melilite-type MgBa2Ge2O7; the Bethe-Salpeter equation (on r2SCAN's bands, from G0W0's gap); calculated first bright exciton energy (based on the G0W0 gap) 5.99 eV
InY3O6 in #148; the Bethe-Salpeter equation (on r2SCAN's bands, from G0W0's gap); calculated first bright exciton energy (based on the G0W0 gap) 5.58 eV